Simulation summary

amorphous form of InGaZnO4, O atom (bonded to 3 In and 1 Zn; 2.61 Å from the defect) at an O vacancy holding one H (charge +1; as H on metal; the missing O was bonded to 2 In, 1 Ga and 1 Zn; nearest metals Ga at 2.0 Å, In at 2.3 Å, Zn at 2.3 Å, In at 2.4 Å and Zn at 3.3 Å) by HSE06 on r²SCAN geometries (remark: such values missed their lab check; a learned potential made the glass; the sign means little, as η is near 1) => ¹⁷O QCC (C_Q) 1.82 MHz
amorphous indium gallium zinc oxide with an atomic ratio of In:Ga:Zn = 2:1:1, O atom (bonded to 3 In and 1 Ga; 2.72 Å from the defect) at an O vacancy (charge +2; the missing O was bonded to 1 In and 2 Ga; nearest metals In at 2.1 Å, Ga at 2.6 Å, Ga at 2.7 Å, Zn at 3.2 Å and In at 3.3 Å) by HSE06 on r²SCAN geometries (remark: such values missed their lab check; a learned potential made the glass) => ¹⁷O QCC (C_Q) -1.38 MHz
amorphous In-Ga-Zn oxide (In:Ga:Zn = 4:2:3), O atom (bonded to 3 In and 1 Zn at 1.92 to 2.22 Å), defect-free, quenched sample 5 by r2SCAN (remark: such values missed their lab check; a learned potential made the glass) => ¹⁷O QCC (C_Q) 2.38 MHz, EFG tensor asymmetry 0.88
a-In-Zn-O (cation ratio In:Zn = 1:1), O atom (bonded to 1 In and 3 Zn; 3.61 Å from the defect) at interstitial H (charge -1; as a hydroxyl; nearest metals Zn at 2.5 Å, Zn at 2.6 Å, Zn at 2.7 Å, In at 2.8 Å and Zn at 3.0 Å) by HSE06 on r²SCAN geometries (remark: such values missed their lab check; a learned potential made the glass; it may ionize in a larger cell; metals trap two of the electrons, and in HSE06 such forms are almost never as stable as charge +1; includes a lasting rearrangement of the glass; the sign means little, as η is near 1) => ¹⁷O QCC (C_Q) -2.20 MHz
amorphous indium gallium zinc oxide with an atomic ratio of In:Ga:Zn = 4:1:1, O atom (bonded to 3 In at 2.05 to 2.08 Å), defect-free, quenched sample 1 by LAK on r²SCAN geometries (remark: such values missed their lab check; a learned potential made the glass) => ¹⁷O QCC (C_Q) 6.04 MHz
amorphous indium gallium zinc oxide with an atomic ratio of In:Ga:Zn = 1:2:1, O atom (bonded to 1 In, 2 Ga and 1 Zn at 2.00 to 2.10 Å), defect-free, quenched sample 1 by HSE06 on r²SCAN geometries (remark: such values missed their lab check; a learned potential made the glass; the sign means little, as η is near 1) => ¹⁷O QCC (C_Q) -2.63 MHz
a-In-Zn-O (cation ratio In:Zn = 2:1), O atom (bonded to 4 In; 3.44 Å from the defect) at an O vacancy (charge 0; the missing O was bonded to 3 In; nearest metals In at 1.7 Å, In at 1.8 Å, In at 2.8 Å, In at 3.3 Å and In at 3.7 Å) by LAK on r²SCAN geometries (remark: such values missed their lab check; a learned potential made the glass) => ¹⁷O QCC (C_Q) -1.98 MHz
amorphous indium gallium zinc oxide with an atomic ratio of In:Ga:Zn = 2:2:1, O atom (of a hydroxyl; neighbours Ga at 1.94 Å (which has 4 O), In at 2.23 Å (6 O), In at 2.36 Å (6 O); H at 0.984 Å; 0.98 Å from the defect) at interstitial H (charge -1; as a hydroxyl; nearest metals Ga at 2.6 Å, In at 2.6 Å, Ga at 2.6 Å, In at 2.7 Å and Ga at 3.1 Å) by HSE06 on r²SCAN geometries (remark: such values missed their lab check; a learned potential made the glass; it may ionize in a larger cell; metals trap two of the electrons, and in HSE06 such forms are almost never as stable as charge +1) => ¹⁷O QCC (C_Q) -5.22 MHz, EFG tensor asymmetry 0.38
amorphous indium gallium zinc oxide with an atomic ratio of In:Ga:Zn = 10:1:1, O atom (bonded to 3 In; 3.88 Å from the defect) at interstitial H (charge +1; as a hydroxyl; nearest metals In at 2.5 Å, In at 2.6 Å, In at 2.6 Å, In at 2.9 Å and In at 3.1 Å) by r2SCAN (remark: such values missed their lab check; a learned potential made the glass) => ¹⁷O QCC (C_Q) -4.44 MHz, EFG tensor asymmetry 0.81
a-In-Ga-O (cation ratio In:Ga = 1:2), O atom (bonded to 1 In and 2 Ga; 2.82 Å from the defect) at an O vacancy holding one H (charge +1; as H on metal; the missing O was bonded to 1 In and 3 Ga; nearest metals Ga at 2.1 Å, Ga at 2.1 Å, In at 2.2 Å, Ga at 2.4 Å and Ga at 3.2 Å) by HSE06 on r²SCAN geometries (remark: such values missed their lab check; a learned potential made the glass) => ¹⁷O QCC (C_Q) 5.19 MHz
amorphous In-Ga-Zn oxide (In:Ga:Zn = 5:1:6), O atom (bonded to 3 In and 1 Zn; to 2 In and 2 Zn without the defect; 3.80 Å from the defect) at interstitial H (charge -1; as a hydroxyl; nearest metals Zn at 2.4 Å, In at 2.6 Å, In at 2.8 Å, In at 2.9 Å and In at 3.1 Å) by r2SCAN (remark: such values missed their lab check; a learned potential made the glass; metals trap two of the electrons, and in HSE06 such forms are almost never as stable as charge +1; includes a lasting rearrangement of the glass) => ¹⁷O QCC (C_Q) 3.41 MHz, EFG tensor asymmetry 0.39